Calculated properties

Crystal & Case & Theory & Remark & ΔE vs. bulk rutile (P42/mnm) [meV per cation] & Energy of the bulk counterpart above bulk rutile (P42/mnm) [meV per cation] \\
\hline
suspended 3-cation-layer-thick TiO$_{2}$ membrane cut parallel to the (112) plane of anatase (I41/amd) & bare & r²SCAN on r²SCAN+rVV10 geometries & not checked against measurements; these methods wrongly put other TiO2 phases below rutile & 538.3 & -42.5 \\